formula, space group, functional, ΔEf [eV atom⁻¹]
Ti2VNi, P4/mmm, DFT (r2SCAN), -0.20